DFT results

Within r²SCAN, a Ga atom (with a share of the trapped electrons; neighbours O at 1.79, 1.91 and 2.03 Å; nearest metal Ga at 2.43 Å; 1.8 Å from the defect) at an O vacancy (charge 0; the missing O was bonded to 1 In and 2 Ga; nearest metals Ga at 1.3 Å, Ga at 1.8 Å, In at 2.4 Å, Ga at 3.3 Å and Ga at 3.6 Å) in a-InGaO (In:Ga = 1:5) (remark: such values missed their lab check; a learned potential made the glass) is found to have a quadrupole coupling C_Q of ⁷¹Ga of -35.3 MHz and a field-gradient asymmetry η of 0.57. An ordered monolayer of the aminosilane C16H21NSi (O-H* + R-SiMe2(NMe2) → O-SiMe2R* + HNMe2, R = biphenyl-4-yl) on 4H-SiC(0001) with one OH on every top-layer Si atom (Γ = 2.04 molecules nm⁻², 1/cell) was studied in r²SCAN+rVV10 on rev-vdW-DF2 geometries (remark: not checked against measurements; on the hexagonally stacked one of this polytype's two terraces; the reference surface relaxed to a lower form), where its reaction energy per molecule (from the uncoated surface and the gas, negative if favourable) equals -0.80 eV. a Pca2_1 Hf0.5Zr0.5O2 (001) slab in vacuum (4 cation layers) (polar c axis, layer-by-layer Hf/Zr ordering, 2 adsorbed H2O per face per 26 Å² surface unit cell) was studied in r²SCAN+rVV10 (remark: not checked against measurements; it may have no barrier to the lower form; only metastable), where its mean bond length in cation layer 1 (counted from the polarization's positive face) equals 2.132 Å, its mean bond length in cation layer 2 (counted from the polarization's positive face) equals 2.131 Å, its mean bond length in cation layer 3 (counted from the polarization's positive face) equals 2.123 Å and its mean bond length in cation layer 4 (counted from the polarization's positive face) equals 2.131 Å. Within r²SCAN, C on O's site next to Sr on Hf's site in monoclinic HfO2 in P21/c (in its lowest form at each charge) (remark: the supercell may bias an open shell's anisotropy; not checked against measurements) is found to have a lowest principal value of the elastic dipole (positive if it expands the crystal) (charge -1, Fermi level at the valence band top) of 13.0 eV, a middle principal value of the elastic dipole (positive if it expands the crystal) (charge -1, Fermi level at the valence band top) of 23.9 eV and a highest principal value of the elastic dipole (positive if it expands the crystal) (charge -1, Fermi level at the valence band top) of 32.2 eV. An O atom (of a hydroxyl; neighbours In at 2.16 Å (which has 6 O), In at 2.24 Å (4 O); H at 0.973 Å; 0.97 Å from the defect) at interstitial H (charge -1; as a hydroxyl; nearest metals In at 2.5 Å, Ga at 2.7 Å, In at 2.8 Å, In at 2.8 Å and In at 3.1 Å) in a-InGaO (In:Ga = 3:1) was studied in r²SCAN ΔSCF (remark: a learned potential made the glass; metals trap two of the electrons, and in HSE06 such forms are almost never as stable as charge +1; without the cell's charged background, about 0.2 eV higher per unit of positive charge), where its core-level O 1s binding-energy shift (relative to its element's mean in the defect-free film) equals 0.74 eV. Within collision-limit rate theory on PBE0-D3(BJ)//ωB97X-D3(BJ), the gas-phase ligand exchange ZrH3F + SiH4 → ZrH4 + SiH3F (remark: not checked against measurements; no saddle was found, and the real rate may be far lower) is found to have a log10 of an upper bound on the rate constant in cm³ molecule⁻¹ s⁻¹ (100 °C, high-pressure limit) of -27.6, a log10 of an upper bound on the rate constant in cm³ molecule⁻¹ s⁻¹ (200 °C, high-pressure limit) of -23.7, a log10 of an upper bound on the rate constant in cm³ molecule⁻¹ s⁻¹ (300 °C, high-pressure limit) of -21.2 and a log10 of an upper bound on the rate constant in cm³ molecule⁻¹ s⁻¹ (400 °C, high-pressure limit) of -19.4. Within HISS, Ge at the P position in GaP (net spin moment: 1 μB for charge 0, 0 μB for charge -1) is found to have a mass-weighted displacement ΔQ between the charge states (0/-1) of 1.91 amu^½ Å and a largest displacement of an atom between the charge states (0/-1) of 0.12 Å. an O dangling bond (backed by one Si) near the interface of SiO2 on Si(110) (5.7 Å into the amorphous SiO2 from interface 1, total charge 0, reaction: O-H + H′2 → O-H′ + HH′) was studied in r²SCAN + transition-state theory with a kT/h prefactor (remark: one path at one site in one model; the same calculation in HSE06 missed its lab check), where its log10 of the zero-point-corrected forward rate per second (at 125 °C) equals -21.0, its log10 of the zero-point-corrected forward rate per second (at 400 °C) equals -6.9, its log10 of the zero-point-corrected reverse rate per second (at 125 °C) equals -21.1 and its log10 of the zero-point-corrected reverse rate per second (at 400 °C) equals -7.0. Within PBEsol on HSE06 geometries, the S–Ga complex (S_Si–Ga_Si) in Si (charge 0, spin 1/2, about C3v symmetry, nucleus: Si with 3 Si at 2.35 Å and 1 S at 2.39 Å, with the most spin, mean of 3 alike) (remark: probably depends on the cell's size; the isotropic part lacks core polarization) is found to have an isotropic ²⁹Si hyperfine coupling a of -21.2 MHz and an axial ²⁹Si hyperfine coupling b (A∥ = a + 2b) of -8.99 MHz. Within r²SCAN, the (110) surface of TiBaO3 in P4mm (tetragonal perovskite structure, 16.8 Å slab, relaxed in the 1×1 cell, a cut that shares one atomic plane's atoms between the two sides, with O outermost on both sides) (remark: in r2SCAN the structure is unstable, or nearly so, even before it's strained; may depend on the slab's thickness; may be a surface state) is found to have a depth of the highest filled level below the vacuum level of 5.96 eV. Within r²SCAN+rVV10, perovskite-type GdScO3 ((110) thin film at a biaxial misfit strain of +2%, Pnma symmetry, a ≤ b in pseudocubic notation) (remark: not checked against measurements) is found to have a lattice constant a of 3.930 Å, a lattice constant b of 3.930 Å, a lattice constant c of 4.028 Å, a volume per formula unit of 62.15 Å³, a mean bond angle at the anions that join octahedra of 141.1 degrees and a largest deviation of a cell angle from 90° of 2.9 degrees. Within r²SCAN+rVV10 on rescaled r²SCAN geometries, interstitial S in AlTiN2 in I4_1/amd (lowest-energy site, S referenced to H2S with H2 as by-product) (remark: not checked against measurements; the small cell strains the interstitial, raising its energy) is found to have a solution energy (without zero-point energy) of 6.31 eV and a solution energy (with zero-point energy from r2SCAN) of 6.25 eV.